When GeBi2Te4 in R-3m (at 4.5 GPa) is calculated with rev-vdW-DF2 (remark: doubtful), the electron effective mass is 0.05 m₀.
When Na6S5O in P3 is calculated with GGA-PBEsol, the electron effective mass is 0.40 m₀.
We ran LDA (VWN) on KCuTiN2 in P-4m2 (+1% biaxial strain in the (001) plane) and found that its electron effective mass is 0.46 m₀.
When SiSe2 in Ibam (on the lattice of SiS2) is calculated with RPBE, the electron effective mass is 0.47 m₀.
When MgGeO2 in P4mm (at 1 GPa) is calculated with rev-vdW-DF2, the electron effective mass is 0.74 m₀.
When CdMgSSe in P3m1 (+1.5% uniaxial strain along [1-100]) is calculated with r2SCAN meta-GGA, the electron effective mass is 0.19 m₀.
We ran GGA-PBEsol on Cu3In2AlO6 in P-3m1 (+1% biaxial strain in the (10-10) plane, other dimensions held) and found that its electron effective mass is 0.53 m₀.
We ran GGA-PBEsol on BaSrZr2O6 in R3m (+0.75% biaxial strain in the (0001) plane) and found that its electron effective mass is 0.76 m₀.
When otavite (CdCO3) (+1.5% biaxial strain in the (10-10) plane) is calculated with GGA-PBEsol, the electron effective mass is 0.58 m₀.
When PbTiO3 in Pm-3m (on the lattice of PbZrO3) is calculated with GGA-PBE (remark: doubtful), the electron effective mass is 0.78 m₀.
We ran PBE+D3(BJ) on In3GaSe4 in Pm (-3.6% uniaxial strain along [100], other dimensions held) and found that its electron effective mass is 0.09 m₀.
We ran r2SCAN+D3(BJ) on WMo3S4Se4 in P3m1 (-1% biaxial strain in the (0001) plane) (remark: doubtful) and found that its electron effective mass is 0.62 m₀.
When Rh2O3(II)-type In2O3 (+1.5% biaxial strain in the (001) plane, other dimensions held) is calculated with DFT-LDA, the electron effective mass is 0.12 m₀. In experiments on unstrained In2O3 (Ia-3), the electron mass is 0.3 m_e (crystalline).
We ran PBEsol+D3 on Zn2InGaAl2O8 in Pm and found that its electron effective mass is 0.24 m₀.
When HfZrSn2O8 in Cmm2 is calculated with GGA-PBEsol, the electron effective mass is 0.41 m₀.
When Li3Cl2F in I4/mmm is calculated with revPBE, the electron effective mass is 0.57 m₀.
We ran DFT-LDA on HfTi2SiO8 in Pm (-1.5% uniaxial strain along [010]) (remark: doubtful: the differences between the cells may be largely numerical noise or rounding) and found that its electron effective mass is 0.99 m₀.
We ran GGA-PBE on In5Al3N8 in P3m1 (+1.6% biaxial strain in the (0001) plane) and found that its electron effective mass is 0.08 m₀.
When K5CuSb2 in R-3m is calculated with vdW-DF-cx, the electron effective mass is 0.20 m₀.
When GaAl3AsSb3 in Cm is calculated with GLLB-SC, the electron effective mass is 0.09 m₀.
We ran PW91 on GaP and found that its electron effective mass is 0.09 m₀. In experiments on GaP (F-43m), the electron mass is 0.35 m_e (298 K).
We ran DFT-LDA on tetragonal rutile SnO2 and found that its electron effective mass is 0.18 m₀. In experiments on it, the electron mass is 0.3 m_e (density-of-states).
We ran DFT-LDA on ScAl3O6 in R3 (-1.5% biaxial strain in the (0001) plane, other dimensions held) and found that its electron effective mass is 2.30 m₀.
We ran PBE+D3(BJ) on W3MoS8 in Imm2 (+2.25% biaxial strain in the (010) plane, other dimensions held) and found that its electron effective mass is 0.54 m₀.
When Ba2Sb2O5 in P21/c is calculated with MS2, the electron effective mass is 0.56 m₀.
When ScGaAlN3 in P3m1 is calculated with GGA-PBE, the electron effective mass is 0.48 m₀.
We ran r2SCAN meta-GGA on Ti5SiN8 in F-43m (-2% biaxial strain in the (001) plane) and found that its electron effective mass is 0.30 m₀.
We ran SCAN on Pb2TiSnO6 in I4/m and found that its electron effective mass is 0.33 m₀.
When SnPbSi2O8 in Pmmm (on the lattice of SnGeSi2O8) is calculated with DFT-LDA, the electron effective mass is 0.36 m₀.
We ran r2SCAN meta-GGA on Al4PAs3 in R3m and found that its electron effective mass is 0.32 m₀.
We ran GGA-PBE on GaVO4 in Pmc21 (remark: doubtful) and found that its electron effective mass is 2.63 m₀.
When YGaAl2N4 in Pm is calculated with GGA-PBEsol, the electron effective mass is 0.26 m₀.